{"formula": "fluorinated wurtzite ZnO(10-10) with 11.9 F/nm²", "case": "ligand transfer F* + Ga(NMe2)3 → NMe2* + GaF(NMe2)2, which hands NMe2 to a top Zn atom (originally bonded to 4 F and 1 O), surface area of 1.34 nm² per cell", "xc": "r²SCAN+rVV10", "remark": "the surface is metastable, as it has a lower form", "ZPE correction to E_ads before reaction [eV]": 0.07, "ΔE_ZPE for the reaction, from isolated reactants to isolated products [eV]": 0.03}
{"formula": "aqueous species Ba(C2O4)(OH)(H2O)6⁻", "case": "dodecahedral, singlet, ligand bound by 1 carboxyl O; ligand, in any protonation state: oxalate", "xc": "ωB97M-V/SMD//B3LYP-D4 with 12 explicit outer waters", "sum of IAO charges on the outer-shell water molecules [e]": -0.26}
{"formula": "monoclinic HfO2", "sg": "P21/c", "case": "Mg on Hf's site next to W on Hf's site, charge -2, spin 1, about C1 symmetry, nucleus: Hf with 7 O at 2.04 to 2.25 Å, 3.42 Å from the atom with the most spin", "xc": "PBEsol on HSE06 geometries", "remark": "hardly checked against measurements for such a metal; the isotropic part lacks core polarization", "Hf-177 isotropic HFCC [MHz]": 9.46, "dipolar ¹⁷⁷Hf hyperfine coupling constant T (A∥ = a_iso + 2T) [MHz]": 0.27}
{"formula": "aluminium nitride", "case": "complex formed by Be substituting for Al and C substituting for N (BeAl–CN), charge +1, spin 1/2, about Cs symmetry, nucleus: C with 1 N at 1.53 Å, 1 Be at 1.85 Å and 3 Al at 1.94 to 2.23 Å, part of the defect and with the most spin", "xc": "HSE06 hybrid DFT", "remark": "this charge is never the stable one", "¹³C isotropic hyperfine parameter a_iso [MHz]": 39.8, "axial component b of the carbon-13 hyperfine tensor (A∥ = a + 2b) [MHz]": 52.6, "Voronoi atomic spin population ρ [electrons]": 0.563, "s-orbital spin population in the atom's PAW sphere [electrons]": 0.016, "integrated p spin density inside the atomic PAW sphere [electrons]": 0.283}
{"formula": "SiF3–OGa(OH)2(H2O) in an aqueous environment", "case": "starting structure, before any attack on the bond at the dash", "xc": "B3LYP-D4/C-PCM", "length of the Si–O bond to the leaving group [Å]": 1.563}
{"formula": "polar orthorhombic (Pca21) ZrO2 with C on 1.56% of the anion sites and compensating vacancies on 1.56% of the O sites", "case": "stress-free, Zr32CO62 cell, uniform polarization reversal with oxygen crossing the cation planes, through Pbcm", "xc": "r²SCAN+rVV10", "volume per cation site (TS) [Å^3]": 33.33, "theoretical energy band gap (at the transition state) [eV]": 1.98}
{"formula": "wurtzite GaN", "sg": "P63mc", "case": "Ca on Ga's site next to Mn on Ga's site, charge +1, spin 1, about Cs symmetry, nucleus: Mn with 4 N at 1.73 to 1.83 Å, part of the defect and with the most spin", "xc": "PBEsol on HSE06 geometries", "remark": "transition-metal guests' couplings missed their lab check; the orbital term is left out, and may be large", "isotropic ⁵⁵Mn HFC a_iso [MHz]": -80.0, "axial hyperfine constant b(⁵⁵Mn) (A∥ = A_iso + 2b) [MHz]": 14.6}
{"formula": "trinickel silicide", "sg": "Pm-3m, No. 221", "case": "P interstitial migration, along the migration path, P displaces a host Ni atom and occupies its site", "xc": "RPBE on rescaled r²SCAN geometries", "remark": "not checked against measurements; the small cell strains the interstitial, raising its energy; the small cell strains the saddle, raising its energy; one hop wasn't confirmed by a DFT saddle, so a barrier may be higher", "3D migration energy barrier E_m without zero-point correction [eV]": 0.50, "3D diffusion barrier with r2SCAN zero-point correction [eV]": 0.47}